Computed values

PBEsol on r2SCAN+rVV10 geometries run on MFM capacitor at 0 V (ferroelectric: Pca21 Hf0.5Zr0.5O2 (001), both electrodes: Mo (001)), tFE = 8 cation layers, cation-ordered, Mo (bcc) strained to the FE, abrupt interfaces, single domain, P referenced to Fm-3m fluorite (remark: the same calculation in r2SCAN+rVV10 missed its lab check; the electrode is strained by up to 5.6%; includes any change in the interface's bonding) finished: ΔφBn on switching P from pointing toward the electrode to pointing away from it = -0.25 eV
PBEsol on r2SCAN+rVV10 geometries run on shorted SrRuO3(001)/BaTiO3(001)/SrRuO3(001) MFM stack (tetragonal P4mm ferroelectric, SrO electrode termination), 17 cation layers, TiO2-terminated, -2% biaxial strain, cubic perovskite SrRuO3 strained to match the film, abrupt interfaces, single domain (remark: the same calculation in r2SCAN+rVV10 missed its lab check; sensitive to spin; a band edge is near the Fermi level in r2SCAN+rVV10, so carriers may spill into the film; includes any change in the interface's bonding) finished: ΔφBn on switching P from pointing toward the electrode to pointing away from it = 1.10 eV
PBEsol with a finer k-mesh on r2SCAN+rVV10 geometries run on wurtzite-phase AlN(0001) film with top and bottom NiAl(110) electrodes shorted together, film thickness 8 cation planes, CsCl-structured NiAl strained in-plane to match the film, atomically sharp interfaces, single-domain state (remark: the same calculation in r2SCAN+rVV10 missed its lab check; the electrode is strained by up to 6.0%; includes any change in the interface's bonding) finished: ΔφBn on switching P from pointing toward the electrode to pointing away from it = -0.41 eV
TASK on r2SCAN+rVV10 geometries run on tetragonal PbTiO3(001) thin film (space group P4mm) with platinum (001) top and bottom electrodes shorted together, 17 cation planes thick, ending in TiO2, fcc Pt strained to fit the film, abrupt single-domain model, with Nb in place of all the outermost cations at its top interface, at the bottom electrode (remark: the same calculation in r2SCAN+rVV10 missed its lab check; includes any change in the interface's bonding) finished: ΔφBn on switching P from pointing toward the electrode to pointing away from it = 0.42 eV